First-principles data

BInNSb (space group Cm); PBE+D3(BJ); atomic volume 18.2 Å3/atom
LaPrCl6 (space group P-6), +0.8% biaxial strain in the (0001) plane; hybrid DFT (HSE06); total magnetic moment per atom 0.25 Bohr magnetons per atom
Cu4NH (space group P-43m), +2.4% biaxial strain in the (001) plane, other dimensions held; DFT-PBEsol; mean nearest-neighbor separation 1.689 angstrom; shortest bond length from N to its first coordination sphere 1.858 angstrom; longest N bond length in the first coordination shell 1.858 angstrom
GeN4Si2 (space group P21/m), (001) biaxial strain, ε = -3%; DFT-PBEsol; longest Si bond length in the first coordination shell 1.738 angstrom; out-of-plane strain ε_⊥ for the (001) orientation 2.322 %
O6PbSc2Zr (space group P4/mmm); DFT-PBEsol; E_f -2.57 eV/atom
InCuNiSn (space group Pmn21); DFT-PBE; density 8.324 g/cm³; mean nearest-neighbor separation 2.632 angstrom; unit-cell parameter a 4.214 angstrom; length of lattice vector b 5.078 angstrom; cell length c 6.634 angstrom; In-site bond length averaged over the 12 nearest neighbours 3.008 angstrom
AlAsGaSb (space group P3m1), (0001) biaxial strain, ε = -0.8%; DFT-PBE (remark: without LO-TO splitting); highest-frequency Γ mode without LO–TO splitting 318 cm-1
ClNZn2 (space group P3m1); DFT (LDA); atomic volume 15.6 Å3/atom